Ra$_4$BiAsO in P4/nmm, tetragonal / r²SCAN / calculated minimum direct band gap: 0.94 eV
Cs2AgAlC6 in Amm2 / r²SCAN / calculated minimum direct band gap: 3.57 eV
ordered MnBr$_{0.5}$Cl$_{1.5}$ in P-3m1, trigonal / GGA-PBE / calculated minimum direct band gap: 2.07 eV
Hg$_4$SO$_4$ in Cccm, orthorhombic / r²SCAN / calculated minimum direct band gap: 1.66 eV
CuNiWS4 in P-42c / r²SCAN / calculated minimum direct band gap: 0.38 eV
NiMn(HF$_2$)$_2$F$_2$ in P2$_1$/c, monoclinic / r2SCAN+U / calculated minimum direct band gap: 3.46 eV
RaMnO(BO$_3$) in P2$_1$/m, monoclinic / r2SCAN+U+rVV10 / calculated minimum direct band gap: 1.99 eV
tetragonal NaBH$_4$ in P4$_2$/nmc, tetragonal / HSE06 / calculated minimum direct band gap: 7.67 eV / D$_{calc}$: 1.14 g cm⁻³ [experimental value: NaBH4 (Fm-3m): density 1.07 g/cm³]
Cs$_2$CdSn in Cmcm, orthorhombic / HSE06 / calculated minimum direct band gap: 0.63 eV
cubic CsPbCl$_3$ / HSEsol / calculated minimum direct band gap: 2.52 eV / calculated band-gap energy (incl. SOC): 1.23 eV / D$_{calc}$: 4.17 g cm⁻³ / energy above the lowest-energy combination of other phases: 18 meV/atom [experimental value: density 4.168 g/cm³ (cubic perovskite, 323 K, X-ray density)]
Bi2Se3 in P21/m / HSE06+D3 / calculated minimum direct band gap: 1.05 eV / D$_{calc}$: 8.00 g cm⁻³ [experimental value: Bi2Se3 (tetradymite, R-3m): band gap 0.27 eV (298 K), density 7.51 g/cm³]
K$_2$Ni$_3$Te$_4$ in R-3m, rhombohedral / HSE06 / calculated minimum direct band gap: 1.35 eV